A C atom (in C3H6O; bonded to O and 2 C, and to C of the surface) of reacted acetone (turned into C4H9O (with CH3 from the slab, on Si)) on OSiMe3- and OH-terminated amorphous SiO<sub>2</sub> (2.1 and 2.1 per nm², respectively) (coverage 0.69 × 10¹⁴ cm⁻²) was studied in PBEsol ΔSCF on r2SCAN+rVV10 geometries (remark: not checked against measurements; one small patch, and a learned potential made the glass; the surface is metastable, as it has a lower form; other products may be lower), where its core-level C 1s binding-energy shift (relative to C bonded to O and 2 C in gaseous acetone) equals -2.24 eV.
A C atom (in C3H8AlO2; bonded to 3 H and C; one of 2 alike) of the adsorbed product of the step O-AlMe(OiPr)* + H2O → O-Al(OH)(OiPr)* + CH4 (earlier: AlMe2(OiPr) monomer binds at O-H and loses Me as CH4) on hydroxylated monoclinic HfO2(-111), with 2.3 terminal OH and 2.3 bridging OH per nm² (coverage 0.76 per nm²) was studied in PBEsol ΔSCF on r2SCAN+rVV10 geometries (remark: not checked against measurements; the product may have lower forms), where its carbon 1s core-electron binding energy shift (ΔCEBE) relative to C bonded to 3 H and one C in gaseous (CH3)2AlOCH(CH3)2 equals -0.58 eV.